At the HSE06 on r2SCAN geometries level, an O atom (bonded to 4 Zn; 3.76 Å from the defect) at interstitial H (charge -1; as H on metal; nearest metals Zn at 1.7 Å, In at 1.8 Å, Zn at 2.9 Å, Ga at 3.2 Å and In at 3.4 Å) in melt-quenched amorphous InGaZnO4 (quench rate 270 K/ps) (remark: such values missed their lab check; a learned potential made the glass; usually not the lowest form at this charge; includes a lasting rearrangement of the glass) shows a nuclear quadrupole coupling constant C_Q of ¹⁷O of 1.91 MHz.